* bare (110) face of GaP, reaction P2(g) → P2* (adsorption of a growth species), 1.25 nm² surface cell: RPBE//r²SCAN+rVV10 (remark: not checked against measurements) binding energy of the adsorbate (negative if bound) -0.49 eV
* one O2 molecule on free-standing monolayer 1H-MoS2 with a vacancy of one Mo and three of its S neighbours (cut from the upper face): r²SCAN+rVV10 (remark: r2SCAN+rVV10 missed its lab check on the few such cases measured; the defect has reconstructed, with an atom moved to another site; the molecule can also react with the sheet) upper-side physisorption energy E_ads, negative for binding -0.173 eV
* clean β2(2×4) reconstruction of InAs(001), reaction As4(g) → As4* (adsorption of a growth species), surface cell area 2.96 nm²: HSE06-D3(BJ)//r²SCAN+rVV10 (remark: not checked against measurements) energy of adsorption (negative when energetically favourable) -1.40 eV
* surface-bound C atom on the Al-terminated NiAl(100) slab, C at its most stable site, 1.5 atoms/nm²: rev-vdW-DF2 (remark: this method missed its lab check on pure metals; the clean slab may be magnetic) ΔE_ads(C) vs. CH4(g) − 2 H2(g) (< 0 exothermic) 1.11 eV